1. WZrSi2 (Pmc21): PBE density of states within about 0.2 eV of the Fermi level 0.682 states/eV per atom
2. SnSiO4 (Pmn21), (100) surface, 7.5 Å film: HSE06+D3(BJ) (remark: doubtful: the cell's symmetry or starting geometry may have kept it from a lower structure) ionization potential 7.71 eV
3. monoclinic MgCdZnO3 (Cm), (0 1 0) surface plane, 6.6 Å film: PBE (remark: doubtful: it includes the strain energy of another functional's geometry) surface energy 0.99 J/m²
4. HfSSe, atomically thin sheet: PW91 (remark: doubtful) electron affinity 5.68 eV
5. monoclinic ordered Ta0.5Nb0.5P (Cm), neutral Ta vacancy (site 1 of 3), 36-atom cell, from the pure elements: PBEsol formation energy 4.72 eV
6. orthorhombic TiGe2 (Immm), (0 1 0) surface plane, 7.0 Å film: optB86b-vdW (remark: doubtful: it includes the strain energy of another functional's geometry) surface energy 1.61 J/m²
7. HfZrGe2O8 (I-4): PBE mean electron effective mass 0.77 electron masses
8. orthorhombic ordered Hf0.25Zr0.25Ti0.5O2 (Imm2): PBE lattice constant a 6.737 Å, lattice constant b 6.752 Å, lattice constant c 6.218 Å
9. monoclinic MgCdCaO3 (C2/m): LDA (remark: doubtful: it includes the strain energy of another functional's geometry) formation energy -2.30 eV per atom
10. fcc Co, substitutional Ru, 12.5% Ru: LAK density of states within about 0.4 eV of the Fermi level 0.565 states/eV per atom, spin polarisation near the Fermi level -51.13 %, net spin moment of the cell 14.76 μB, largest spin moment on one atom 1.986 μB
11. orthorhombic CoNiGe2 (Pmn2_1), (0 1 0) surface plane, 16.0 Å film: RPBE work function 4.51 eV
12. AlB2-type MnB2 (P6/mmm), neutral Mn vacancy, 24-atom cell: revTPSS density of states within about 0.4 eV of the Fermi level 0.283 states/eV per atom, spin polarisation near the Fermi level 18.58 %, net spin moment of the cell 3.751 μB, largest spin moment on one atom 2.567 μB
13. trigonal MnFe2Co (P3m1), (11-20) surface plane, 7.3 Å film: PBEsol (remark: doubtful) calculated band gap 0.00 eV
14. WZ AlAs, substitutional Zn on the Al site, 1 in 18: PBE (remark: doubtful) substitution energy 1.17 eV
15. orthorhombic PbSi2Ge3 (Imm2), (0 1 0) surface plane, 12.2 Å film: PET-OMat-S (machine-learned potential) surface energy 0.88 J/m²
16. tetragonal RhCuAl4 (I422), substitutional Pt on the Rh site, 1 in 4: PBE density of states within about 0.4 eV of the Fermi level 0.413 states/eV per atom
17. rhombohedral GaAlO3 (R-3), neutral O vacancy, 40-atom cell: PBEsol mean outward shift of the defect site's first shell of neighbours -0.072 Å, largest shift of a host atom 0.494 Å
18. trigonal Sn2PbSeTe2 (P3m1), (11-20) surface plane, 8.8 Å film: RPBE calculated band gap 0.67 eV
19. cubic Ir3Al (Pm-3m): LDA density of states within about 0.4 eV of the Fermi level 0.927 states/eV per atom
20. trigonal PbGeP2 (P3m1): r2SCAN+D3(BJ) lattice constant a 3.801 Å, lattice constant c 8.685 Å, density 5.224 g/cm³, mean distance to the nearest neighbour 2.406 Å, mean distance from Ge to its 4 nearest neighbours 2.378 Å
21. LaCo2Ge2 (I4/mmm), Bi substituting for Ge, 25% Bi: PBE density of states within about 0.4 eV of the Fermi level 0.820 states/eV per atom, spin polarisation near the Fermi level -5.10 %, net spin moment of the cell 3.333 μB, largest spin moment on one atom 0.798 μB
22. tetragonal TaZrN (P4/nmm), (1 0 0) surface plane, 6.2 Å film: PBE work function 3.29 eV
23. Ge7Si3 (Cm), neutral Ge vacancy (site 1 of 4), 30-atom cell: PBEsol mean outward shift of the defect site's first shell of neighbours -0.615 Å, largest shift of a host atom 2.223 Å
24. triclinic ordered Sb2S1.5Te1.5 (P1), neutral Te vacancy (site 3 of 3), 40-atom cell: PBE+D3(BJ) calculated widest gap near the Fermi level 0.353 eV, calculated gap between filled and empty levels 0.353 eV
25. monoclinic HfSn4S10 (C2/m): HSE06 calculated smallest direct gap 1.901 eV
26. trigonal Al3As2P (P3m1): HSE06 calculated widest gap near the Fermi level 2.088 eV, calculated gap between filled and empty levels 2.088 eV
27. trigonal SbI3 (P-31m), neutral Li interstitial defect, 24-atom cell: revPBE+D3(BJ) calculated widest gap near the Fermi level 1.770 eV, calculated gap between filled and empty levels 0.000 eV [measured: undoped SbI3 (R-3): band gap 2.3 eV]
28. rock-salt LaSb (Fm-3m), neutral Sb vacancy, 32-atom cell, Sb-rich: r2SCAN+D3(BJ) formation energy 3.69 eV
29. Cu2In2STeSe2 (C2): HSE06 calculated band gap 0.76 eV
30. monoclinic Sn2Si3CGe4 (Cm): PET-OMat-S (machine-learned potential) shear modulus (Hill average) 37.64 GPa, Young's modulus (Hill average) 95.19 GPa
31. Hf5NbN6 (C2/m), (100) surface, 14.2 Å film: PBEsol work function 3.70 eV
32. tetragonal ordered Ta0.5Nb0.5PO5 (P4mm), neutral Ta on the P site, 28-atom cell: r²SCAN calculated widest gap near the Fermi level 3.706 eV, calculated gap between filled and empty levels 3.706 eV